a-InGaO (In:Ga = 3:1), O atom (bonded to 2 In and 1 Ga; to 3 In and 1 Ga without the defect; 1.68 Å from the defect) at interstitial H (charge +1; as a hydroxyl; nearest metals In at 2.5 Å, In at 2.7 Å, In at 2.7 Å, In at 2.9 Å and In at 3.0 Å) by LAK on r2SCAN geometries (remark: such values missed their lab check; a learned potential made the glass; includes a lasting rearrangement of the glass) -> C_Q(¹⁷O) 2.92 MHz
amorphous In-Zn oxide (In:Zn = 1:1), O atom (bonded to 3 In and 1 Zn at 2.03 to 2.23 Å), defect-free, quenched sample 3 by LAK on r2SCAN geometries (remark: such values missed their lab check; a learned potential made the glass) -> C_Q(¹⁷O) -2.79 MHz